At the rev-vdW-DF2 level, the reaction Mo(PhEt)2* → Mo(PhEt)* + PhEt* on Mo(110) precovered with 9.1 NH per nm² (1.75 nm² cell, PhEt: ethylbenzene) (remark: this method missed its lab check on clean surfaces' barriers; the layer has a lower arrangement that the search missed; the path may rise further; only an estimate, as no saddle converged) shows an ETS − E(gas-phase reactant) of 0.78 eV.
At the HSE06 on r²SCAN geometries level, an O atom (bonded to 2 In and 1 Zn; 3.98 Å from the defect) at interstitial H (charge -1; as a hydroxyl; nearest metals In at 2.4 Å, In at 2.7 Å, In at 2.7 Å, In at 3.3 Å and In at 3.4 Å) in amorphous InZnO_x (In/Zn = 2/1) (remark: such values missed their lab check; a learned potential made the glass; it may ionize in a larger cell; metals trap two of the electrons, and in HSE06 such forms are almost never as stable as charge +1) shows a ¹⁷O NMR quadrupolar coupling parameter C_Q of 4.90 MHz.
At the r²SCAN level, an ordered alloy with Be substituting for 1 of 8 Al atoms in aluminum nitride (AlN) (space group P6_3mc) (hexagonal wurtzite, P3m1-symmetric Al7BeN8 cell with no net charge, stretched along [0001], free of lateral and shear stress) (remark: the cell distorts with no load, and only one orientation of that was followed) shows a σ_true (tension, ε = 1%) of 2.40 GPa, a σ_true (tension, ε = 2.5%) of 6.21 GPa, a σ_true (tension, ε = 7.5%) of 19.3 GPa, a σ_true (tension, ε = 10%) of 25.3 GPa and a σ_true (tension, ε = 12.5%) of 30.3 GPa.
At the TASK level, a silicon vacancy (V_Si) in the vicinity of the Si(001)-HfO2 interface (3.0 Å into the Si from interface 2, the lower (001) face of Si against HfO2, at a site bonded to 4 Si) (remark: one site in one model; shallow levels aren't counted; a broken-symmetry spin state) shows a most stable defect charge state with the Fermi energy at the top of the silicon valence band of 0.00 e and an equilibrium defect charge for the Fermi level at EC of Si of -1 e.